DFT results

Calculations on TiZr$_2$S$_5$Se (space group No. 8) with PET-OMat-S+D3(BJ) (machine-learned potential) yield a cell volume per atom of 21.1 Å^3/atom.
With BLYP, we obtain for ZrTi$_2$N$_3$ (space group No. 139) (uniaxial strain ε = -1.5% along [110]) a cell volume per atom of 10.9 Å^3/atom.
With N12, we obtain for CrPt$_7$ (space group No. 139) (+3% axial strain along [001] at fixed cross-section) a density of states N(E) averaged over approximately E$_F$ ± 0.2 eV of 1.513 states/eV per atom, a degree of spin polarisation around E$_F$ of 31.13 % and a maximum local spin moment of 2.531 Bohr magnetons.
With GGA-PBEsol, we obtain for In3GaP4 (space group Amm2) (+2.25% biaxial strain in the (001) plane) a cell volume per atom of 24.5 Å^3/atom.
With PET-OMat-S+D3(BJ) (machine-learned potential), we obtain for C$_8$H$_{10}$N$_2$O$_3$ (space group No. 9) (remark: doubtful: it relaxed to a cell whose proportions differ from the given one's by over 8%; without LO-TO splitting) a top zone-centre optical mode of 3224 cm⁻¹.
Calculations on HfRuRhIn (space group No. 129) with DFT-LDA (remark: doubtful) yield a density of states N(E) averaged over approximately E$_F$ ± 0.4 eV of 0.251 states/eV per atom.
Calculations on Ga2Al4N5As (space group Cm) with r²SCAN yield a cell volume per atom of 12.3 Å^3/atom.
With HSE, we obtain for Ni$_5$Cu (space group No. 187) (+1.5% biaxial (0001) strain at constant perpendicular cell length) a magnetic moment per atom of 0.72 μB per atom.
With BEEF-vdW, we obtain for Y$_2$FeO$_4$ (space group No. 139) (6 GPa) a magnetic moment per atom of 0.36 μB per atom.
With SevenNet-0 (machine-learned potential), we obtain for PbRhF$_6$ (space group No. 166) a heat of formation of -1.81 eV/atom.
With r2SCAN+SOC, we obtain for CrIr (space group P4/mmm) (on the lattice of VIr) a magnetic moment per atom of 1.18 μB per atom.
Calculations on CoCuO$_4$ (space group No. 109) with MS0 yield a density of states N(E) averaged over approximately E$_F$ ± 0.4 eV of 0.491 states/eV per atom and a degree of spin polarisation around E$_F$ of -46.82 %.
With DFT-LDA, we obtain for Ba2Zr2N5 (space group P4/mmm) a cell volume per atom of 16.7 Å^3/atom.
Calculations on LuCu2O4 (space group I41/a) (-2% uniaxial strain along [001]) with r²SCAN yield a lattice parameter a of 5.614 angstrom, a unit cell dimension c of 9.319 angstrom, a theoretical density of 8.277 g/cc, an average nearest-neighbor distance of 1.938 angstrom, a minimum first-shell distance around O of 1.876 angstrom and a longest O–neighbour distance in the first coordination sphere of 1.880 angstrom.
Calculations on Y$_2$Pd$_2$Co (space group No. 71) (15 GPa) with GGA-PBEsol yield a cell volume per atom of 17.2 Å^3/atom.
With OFR2, we obtain for Nb$_3$TiC$_2$Sn$_2$ (space group No. 156) a density of states N(E) averaged over approximately E$_F$ ± 0.2 eV of 0.495 states/eV per atom.
With SCAN+rVV10, we obtain for PtPdHgIn (space group Pmmm) (at 4 GPa) a density of states N(E) averaged over approximately E$_F$ ± 0.2 eV of 0.404 states/eV per atom and an average Fermi velocity of 7.204 10⁵ m/s.
With r²SCAN, we obtain for ZrMnPd$_6$ (space group No. 123) a density of states N(E) averaged over approximately E$_F$ ± 0.2 eV of 0.531 states/eV per atom, a degree of spin polarisation around E$_F$ of -7.71 %, a modulus of rigidity (Hill average) of 66.35 GPa, an aggregate Young's modulus Y (VRH) of 176.3 GPa, a second-order elastic constant C$_{11}$ of 276.5 GPa and a second-order elastic constant C$_{12}$ of 90.65 GPa.
With r2SCAN+rVV10, we obtain for C$_2$H$_8$ClNOSn (space group No. 2) a heat of formation of -0.22 eV/atom.
With r2SCAN+rVV10, we obtain for Mn$_7$Cr (space group No. 139) (remark: doubtful) a cell volume per atom of 15.2 Å^3/atom.
Calculations on Nb$_3$CoNi$_2$Si$_3$ (space group No. 156) (cell parameters taken from V$_3$CoNi$_2$Si$_3$) with MN15-L yield a density of states N(E) averaged over approximately E$_F$ ± 0.2 eV of 0.423 states/eV per atom.
Calculations on TaIrCoZn (space group No. 216) with PET-OMat-S (machine-learned potential) yield a bulk elastic modulus of 213 GPa.
With M06-HF, we obtain for ordered Cd$_{0.2}$Hg$_{0.4}$Zn$_{0.4}$S (space group No. 160) a theoretical minimum direct band gap of 6.006 eV.
Calculations on SrAu$_5$Zn (space group No. 119) (10 GPa) with r²SCAN yield a lattice parameter a of 6.995 angstrom, a unit cell dimension c of 5.210 angstrom, a theoretical density of 14.82 g/cc, an average nearest-neighbor distance of 2.744 angstrom, a minimum first-shell distance around Sr of 3.002 angstrom and a longest Sr–neighbour distance in the first coordination sphere of 3.250 angstrom.
Calculations on sodium carbide (NaC) (space group No. 142) with PET-OMat-S (machine-learned potential) yield a heat of formation of 0.15 eV/atom. As measured, it has a formation enthalpy of 4.1 kcal/mol for Na2C2.
With GGA-PBEsol, we obtain for Hf$_4$C$_2$AsSe (space group No. 187) a theoretical band gap of 0.00 eV.
With r²SCAN, we obtain for ordered Al$_{0.75}$In$_{0.25}$N (space group No. 221) an energy at which optical absorption first reaches 10 per micrometre of 4.988 eV, a spectral reflectance at 589 nm of 16.51 %, a RI at 589 nm of 2.369, a 589 nm extinction coefficient of 0.000, a RI at 193 nm of 3.215 and a 193 nm extinction coefficient of 0.525.
Calculations on Cd2SeTe (space group P-4m2) (+3% uniaxial strain along [100]) with r²SCAN yield a lowest Γ-point phonon frequency excluding acoustic modes (imaginary reported as negative) of 38.59 cm⁻¹.
Calculations on V$_3$Ag (space group No. 221) (5 GPa) with GGA-PBEsol yield a cell volume per atom of 13.6 Å^3/atom.
With DFT-LDA, we obtain for RuAgF$_6$ (space group No. 163) a maximum local spin moment of 2.020 Bohr magnetons.
Calculations on CBr$_4$N$_2$S$_3$ (space group No. 33) (2 GPa) with r2SCAN+D3(BJ) yield a lowest Γ-point phonon frequency excluding acoustic modes (imaginary reported as negative) of 36.63 cm⁻¹.
Calculations on Ti$_2$CrIr$_2$NiAl$_2$ (space group No. 115) with DFT-LDA (remark: without LO-TO splitting) yield a top zone-centre optical mode of 362 cm⁻¹.